Computed values

4-layer GaS with AbbA BccB CaaC AccA stacking (stacking notation starts at the bottom, capitals mark anions) was studied in LDA (remark: not checked against measurements), where its lattice constant (fixed at the lone layer's) equals 3.532 Å, its electrostatic potential step (vacuum above minus below) equals -46.6 mV and its out-of-plane 2D polarization (positive upward) equals -0.413 pC/m.
A free-standing 0.71 nm thick (0001) film of tungsten carbide (WC) (P-6m2, no. 187) (5-atomic-layer slab, W termination on both surfaces, ordered H overlayer adsorbed on the upper one at a coverage of 6.8 atoms/nm², 300 K, current ∥ [11-20]) was studied in r²SCAN (remark: not checked against measurements), where its ballistic conductance per width (Fermi level shifted by -0.2 eV) equals 5.06 G₀/nm, its ballistic conductance per width (Fermi level shifted by -0.1 eV) equals 5.70 G₀/nm, its ballistic conductance per width (Fermi level shifted by +0.1 eV) equals 5.82 G₀/nm and its ballistic conductance per width (Fermi level shifted by +0.2 eV) equals 5.53 G₀/nm.
Within r2SCAN ΔSCF on r2SCAN+rVV10 geometries, a C atom (in CHF2; bonded to H and 2 F, and to O of the surface) of reacted CF2 (turned into CHF2 (with H from the slab, on O)) on TiN(111), with a full layer of O in the places of the next N, and H on one O in three (coverage 1.08 per nm²) (remark: not checked against measurements; an idealized termination; other products may be lower) is found to have a core-level C 1s binding-energy shift (relative to C bonded to 2 F in gaseous CF2, after adding the adsorbate-free surface's work function) of -3.20 eV, an initial-state part of the C 1s shift (relative to C bonded to 2 F in gaseous CF2, after adding the adsorbate-free surface's work function) of 0.23 eV and a final-state (screening) part of the C 1s shift (relative to C bonded to 2 F in gaseous CF2, after adding the adsorbate-free surface's work function) of -3.43 eV.
Within LAK on r2SCAN geometries, an O atom (bonded to 3 Ga; 2.68 Å from the defect) at interstitial H (charge -1; as H on metal; nearest metals Ga at 1.5 Å, In at 2.2 Å, Ga at 2.7 Å, Ga at 3.1 Å and Ga at 3.2 Å) in amorphous In-Ga oxide (In:Ga = 1:5) (remark: such values missed their lab check; a learned potential made the glass; usually not the lowest form at this charge) is found to have a quadrupole coupling C_Q of ¹⁷O of 4.75 MHz.
the dissociation of adsorbed CH3C(C)NCCHN into adsorbed CH3C(C)NC and HCN on mixed Al/Co-terminated CoAl(110) precovered with 14.3 aluminum atoms per nm² (0.91 nm² of surface per periodic cell) was studied in rev-vdW-DF2 (remark: this method missed its lab check on clean surfaces' barriers; the barrier may be too high, as the path starts above the reactants' lowest state; the surface itself rearranges; the barrier may be too low, as DFT didn't follow the whole path), where its reverse activation barrier from the separately adsorbed products equals 1.13 eV and its energy of the transition state less that on the clean surface, both relative to the gas equals 0.72 eV.
Within r2SCAN ΔSCF on r2SCAN+rVV10 geometries, a Sn atom (in C6H18N3Sn; bonded to 3 N, and to Ge of the surface) of the adsorbed product of the step Ge-H* + Sn(NMe2)4 → Ge-Sn(NMe2)3* + HNMe2 on Ge(100)-(2×1) with two H atoms per dimer, one at each end (adsorbed at an areal density of 0.78/nm²) (remark: its lab check passed, but had no case like this; its calibration, in a metal, may not carry over; the product may have lower forms) is found to have a core-level Sn 3d5/2 binding energy (from the vacuum level of the adsorbate-free surface, calibrated to one measured line) of 490.13 eV.
Gd/Ta co-substituted rutile TiO2 (1 Gd and 1 Ta per 16 f.u., each replacing one Ti) (most stable ordering identified (Cm), optimized at zero stress, undistorted rutile axes labeled so that a ≤ b) was studied in GGA-PBEsol (remark: the same calculation in PBEsol on the r2SCAN+rVV10 structure missed its lab check; the rutile cell can't hold a distortion that may lower it), where its optical permittivity along a equals 6.88, its optical permittivity along b equals 6.88 and its optical permittivity along c equals 7.90.
Within r²SCAN, polar orthorhombic HfO2 (space group Pca2_1) with 12.5% of the cations replaced by Sc and 6.25% by W (σ = 0, one Hf26Sc4W2O64 SQS supercell, coherent polarization reversal with polar/spacer layer exchange) (remark: not checked against measurements; another path to the same state is lower) is found to have a switching barrier of 31.7 meV per formula unit.
Mg-site Zr in magnesium oxide (MgO) (Fm-3m, no. 225) (charge 0, spin 1, about D4h symmetry, nucleus: O with 6 Mg at 2.08 to 2.12 Å, 4.73 Å from the atom with the most spin, mean of 8 alike) was studied in PBEsol on HSE06 geometries (remark: a mean over unlike nuclei or directions), where its isotropic ¹⁷O hyperfine coupling a equals -3.81 MHz, its axial ¹⁷O hyperfine coupling b (A∥ = a + 2b) equals -0.12 MHz, its quadrupole coupling eQVzz/h of ¹⁷O equals 0.26 MHz and its net spin on the atom (in its Voronoi cell) equals 0.002 electrons.
Within r2SCAN+rVV10, the reaction OH* + NH3 → NH2* + H2O (surface group's replacement) on α-cristobalite SiO2(101) with a single-silanol surface concentration of 4.9 × 10¹⁴ cm⁻² (calculated in a cell of 1.63 square nanometers) is found to have a highest occupied level of the slab (before the step, relative to vacuum) of -8.31 eV, a lowest unoccupied level of the slab (before the step, relative to vacuum) of -1.60 eV and a change in the cell's outward dipole (at the transition state, from the surface before the step) of 0.17 e Å.
MgBr2 on HfSe2 (antiparallel heterobilayer, AbC BaC stacking) (stacking listed bottom to top, anions in uppercase, layers strained to a common in-plane lattice constant) was studied in optB86b-vdW (remark: not checked against measurements), where its electrostatic potential step (vacuum above minus below) equals 81.7 mV, its interlayer shear mode of rigid layers equals 12.0 cm-1 and its interlayer breathing mode of rigid layers equals 29.2 cm-1.
In-site Si neighboring In-site Cd in zinc blende indium phosphide (F-43m, no. 216) (charge 0, Cs symmetry, local vibrational mode: the highest of 8 found about its light atoms, mainly a stretch of P-Si) was studied in r²SCAN (remark: further local modes may be missing), where its harmonic wavenumber equals 427 cm-1, its harmonic wavenumber (64-site cell, one k-point) equals 430 cm-1 and its harmonic wavenumber (³⁰Si in place of ²⁸Si at the defect's Si) equals 419 cm-1.
Within HSE06 on r2SCAN geometries, an O atom (bonded to 3 In and 1 Zn; 3.53 Å from the defect) at an O vacancy with one H 2.7 Å away (charge -1; as H on metal; the missing O was bonded to 1 In, 1 Ga and 1 Zn; the metals nearest to the vacant site are Ga at 1.6 Å, Zn at 1.7 Å, In at 2.3 Å, Zn at 3.2 Å and Zn at 3.7 Å) in amorphous phase of In-Ga-Zn-O with 5:1:6 cation stoichiometry (remark: such values missed their lab check; a learned potential made the glass; it may ionize in a larger cell; metals trap two of the electrons, and in HSE06 such forms are almost never as stable as charge +1) is found to have a quadrupole coupling C_Q of ¹⁷O of 3.23 MHz.
the reaction Ti(CH3)2Cp2* → Ti(cyclo[CCHCHCHCH])(CH3)2(Cp)* + H* on Si/Ti-terminated Ti5Si3(0001) was studied in harmonic transition-state theory on r2SCAN+rVV10//rev-vdW-DF2 (remark: the same calculation in rev-vdW-DF2 missed its lab check on barriers; run without spin, with rev-vdW-DF2's change with spin added; the program warned about an electronic state; the barrier may be too low, as DFT didn't follow the whole path), where its log10 of the forward rate constant in s⁻¹ (200 °C) equals 7.9, its log10 of the forward rate constant in s⁻¹ (300 °C) equals 8.7, its log10 of the forward rate constant in s⁻¹ (400 °C) equals 9.3 and its log10 of the reaction probability per collision from the gas (300 °C) equals 0.0.
Ga-site Ir in β-gallium oxide (C2/m, no. 12) (lowest-energy structure taken separately for each charge) was studied in DD-r2SCAN (remark: the supercell may bias an open shell's anisotropy; not checked against measurements), where its lowest principal value of the elastic dipole (positive if it expands the crystal) (charge +1, Fermi level at the valence band top) equals 2.0 eV, its middle principal value of the elastic dipole (positive if it expands the crystal) (charge +1, Fermi level at the valence band top) equals 4.1 eV and its highest principal value of the elastic dipole (positive if it expands the crystal) (charge +1, Fermi level at the valence band top) equals 5.2 eV.
Within HSE, interstitial O neighboring In-site Sn in cubic indium oxide (charge 0, spin 1/2, on the In site with 6 O at a mean 2.19 Å, about C1 symmetry, nucleus: O with 1 Sn at 2.08 Å, 2 In at 2.09 to 2.16 Å and 1 O at 2.14 Å, 2.14 Å from the atom with the most spin) (remark: this charge is never the stable one) is found to have a principal ¹⁷O hyperfine value (smallest in size) of -15.3 MHz, a principal ¹⁷O hyperfine value (middle in size) of -16.2 MHz, a principal ¹⁷O hyperfine value (largest in size) of -195 MHz and a core-polarization part of the isotropic ¹⁷O hyperfine coupling of 51.6 MHz.
the first intermediate in the aqueous cleavage of the Si-Si bond of SiF3-SiH3 (a cluster model of silicon) by OH⁻ with N(CH3)4⁺ (3 further explicit waters, etchant at 1 mol/L, its parts already together, associative path; at this point: adduct) was studied in B3LYP-D4/C-PCM, where its Si-Si distance (bond to the leaving group) equals 2.354 Å, its Si-O distance (new bond) equals 1.668 Å and its angle between the new bond and the bond to the leaving group equals 126 degrees.
Cl-doped 2H-MoS2 (P63/mmc) with 1.56% of S sites substituted (5.8×10²⁰ cm⁻³) (bulk van der Waals crystal, ordered neutral dopants, lattice fixed at undoped-host r2SCAN+rVV10 values, m (Cs) site, without spin-orbit coupling) was studied in r2SCAN on r2SCAN+rVV10 geometries (remark: not checked against measurements), where its calculated band gap of the undoped host equals 1.030 eV.
the aqueous cleavage of the Si-O bond of Si(NH2)2(OH)-OSiH3 (a cluster model of silicon oxynitride) by HF with H3PO4 (3 further explicit waters, etchant at 1 mol/L, its parts already together, associative path) was studied in ωB97M-V/SMD//B3LYP-D4 (remark: this method missed its lab check; the change with temperature is unreliable; probably overstates the barrier, as another protonated group would leave first), where its Gibbs energy barrier at 80 °C (largest rise from the reactants or any minimum reached first, even off the path) equals 63.0 kJ/mol, its log10 of the Eyring rate per bond in s⁻¹ (80 °C, 1 mol/L of preassociated etchant) equals 3.5, its Gibbs energy barrier at 160 °C (largest rise from the reactants or any minimum reached first, even off the path) equals 64.5 kJ/mol and its log10 of the Eyring rate per bond in s⁻¹ (160 °C, 1 mol/L of preassociated etchant) equals 5.2.
Y-site Ca neighboring Y-site Ca in bixbyite yttrium oxide (charge -1, spin 1/2, on the Y site with 6 O at a mean 2.28 Å and the Y site with 6 O at a mean 2.28 Å, about C1 symmetry, nucleus: O with 4 Y at 2.25 to 2.37 Å, 2.89 Å from the atom with the most spin) was studied in HSE (remark: this charge is never the stable one), where its net p spin on the atom (in its PAW sphere) equals 0.051 electrons.
the transition state of the gas-phase protolysis MoF6 + CH3SH → Mo(CH3S)F5 + HF (singlet path) was studied in ωB97X-D3(BJ), where its magnitude of the imaginary frequency equals 777 cm-1 and its total Hirshfeld charge on the first reactant's atoms equals -0.19 e.
heavily Mo-doped α-Ga2O3 (R-3c), [Mo] = 6.5×10²⁰ cm⁻³ (1.56% of Ga sites) (periodic dopants in the neutral charge state, lattice vectors of the r2SCAN-relaxed undoped host) was studied in r²SCAN (remark: not checked against measurements), where its mean linear lattice strain if the cell were freed equals 0.135 %, its lattice strain along c if the cell were freed equals 0.125 %, its lattice strain perpendicular to c if the cell were freed equals 0.141 %, its linear lattice strain per dopant density equals 2.09 Å³ and its calculated change in the band gap from the dopants' lattice strain alone equals -0.046 eV.
splitting of chemisorbed Al(C2H5)Cl into adsorbed Al(C2H5) and a chlorine adatom on Al-terminated NiAl(100) was studied in optB88-vdW//rev-vdW-DF2 (remark: the same calculation in rev-vdW-DF2 missed its lab check), where its activation barrier from the adsorbed reactant equals 0.09 eV.
Within CCSD(T)//PBE0-D3(BJ), the gas-phase reaction NiCl2(SMe2) → NiCl2 + Me2S (remark: the program warned about an electronic state) is found to have a bond dissociation enthalpy at 298 K of 105.8 kJ/mol.
The H interstitial neighboring Ge-site Hf in alpha-quartz germanium dioxide (P3_121, no. 152) (charge 0, spin 1/2, about C1 symmetry, nucleus: Hf with 4 O at 1.91 to 2.02 Å, part of the defect, 3.07 Å from the atom with the most spin) was studied in PBEsol on HSE06 geometries (remark: this charge is never the stable one), where its net spin on the atom (in its Voronoi cell) equals 0.053 electrons.
Within HSE06 on r2SCAN+rVV10 geometries, polar orthorhombic HfO2 (space group Pca2_1) with 3.12% of the cations replaced by Mg and 6.25% by Ta (zero pressure, one Hf29Ta2MgO64 SQS) (remark: not checked against measurements) is found to have a calculated band gap (counting any defect levels) of 5.33 eV.
O interstitial near the amorphous ZrO2/amorphous Al2O3 interface (d = 0.9 Å from interface 1 into a-Al2O3, first shell: 2 Al / 1 Zr (charge +2), 3 Al (charge -2)) was studied in HSE (remark: one site in one model; a metastable level; the defect moves or rebonds away from this site; not converged with the cell's size; this method missed its lab check), where its transition level above valence band of amorphous ZrO2 (+2/+1) equals 1.46 eV, its transition level below conduction band of amorphous ZrO2 (+2/+1) equals 3.60 eV, its transition level above valence band of amorphous Al2O3 (+2/+1) equals 1.48 eV, its transition level below conduction band of amorphous Al2O3 (+2/+1) equals 3.95 eV, its transition level above valence band of amorphous ZrO2 (+1/0) equals 0.98 eV and its transition level below conduction band of amorphous ZrO2 (+1/0) equals 4.08 eV.
Dissolved Mn in palladium silicide (Pd2Si) (P-62m, no. 189) (chemical potentials bounded by the elemental phases or spontaneous vacancy formation, competing compounds not considered) was studied in r²SCAN (remark: not checked against measurements), where its equilibrium activation energy of diffusion as an interstitial, from its most stable site (Pd-rich) equals 4.40 eV and its equilibrium activation energy of diffusion as an interstitial, from its most stable site (Si-rich) equals 3.78 eV.
Within LDA + Kubo-Greenwood on PBEsol geometries, Nb3Al with an amorphous structure (quenched from the liquid, stationary atoms) (remark: the same calculation in r2SCAN missed its lab check on glasses; not fully relaxed; a learned potential made the glass) is found to have a residual resistivity of 120 μΩ cm.
A free-standing 0.93 nm diameter [001] nanowire of palladium monosilicide (PdSi) (Pnma, no. 62) (wire stoichiometry Pd14Si14, 28 atoms in the 1D unit cell, temperature 300 K, axial current flow) was studied in r²SCAN (remark: not checked against measurements; partly reconstructed from the ideal cut), where its ballistic conductance equals 1.99 G₀, its ballistic conductance per cross-sectional area equals 0.229 ×10¹⁵ S/m², its ratio to the bulk's ballistic conductance per area equals 0.500 and its ratio to the bulk's conductivity (at the same constant relaxation time) equals 0.222.
Within HISS, the fluorine interstitial (F_i) in the vicinity of the Si(001)–SiO2 interface (structural model 2) (d = 1.3 Å into Si from interface 1, 2-fold Si coordination for q = +1, 1-fold for q = -1) (remark: one site in one model; includes a wider rearrangement of the stack; its rebonding leaves an atom further out short of a bond; the defect moves or rebonds away from this site; its depth differs with its charge; the same calculation in HSE06 missed its lab check) is found to have an effective correlation energy U (charge 0) of -0.08 eV.
an O vacancy with added H and F near the interface of amorphous SiO2 on amorphous InGaZnO4 (2.2 Å into the amorphous InGaZnO4 from interface 1) was studied in r²SCAN (remark: one site in one model; a lower structure may be missing; not checked against measurements), where its binding energy (positive if bound) relative to a free H atom and a free F atom (charge +2 before and after) equals 8.53 eV, its binding energy (positive if bound) relative to a free H atom and a free F atom (Fermi level at the VBM of amorphous InGaZnO4) equals 8.53 eV, its binding energy (positive if bound) relative to a free H atom and a free F atom (Fermi level at mid-gap of amorphous InGaZnO4) equals 8.53 eV and its binding energy (positive if bound) relative to a free H atom and a free F atom (Fermi level at the CBM of amorphous InGaZnO4) equals 8.53 eV.